Calculated properties

Crystal & Symmetry & Case & Theory & Remark & Result \\
\hline
TiNiAg & I4mm, no. 107 & - & DFT (r2SCAN) & - & unit-cell edge length a 3.169 Å; lattice parameter c 8.656 Å \\
Hf3NbAl2C2 & P3m1, no. 156 & (11-20) face, slab thickness = 6.4 Å & HISS & doubtful: it includes the strain energy of another functional's geometry & E_surf 2.57 J m-2 \\
ScRhCoSi2 & I-4m2, no. 119 & - & DFT (PBEsol) & - & D(E) averaged from about 0.2 eV below to about 0.2 eV above EF 0.473 states/eV per atom \\
NbMo5PtAg & Pmm2, no. 25 & - & vdW-DF3-opt2 & - & D(E) averaged from about 0.4 eV below to about 0.4 eV above EF 1.008 states/eV per atom \\